Simulation summary

formula & symmetry & system & method & remark & density of states within about 0.2 eV of the Fermi level [states/eV per atom] \\
\hline
Rh-Pt-Cu compound RhPtCu$_6$ & P$\bar{6}$m2, hexagonal & - & PBEsol & - & 0.573 \\
Na-Bi compound Na$_3$Bi$_2$ & C2/c, monoclinic & -2.4% uniaxial strain along [100] & PBE & doubtful & 0.291 \\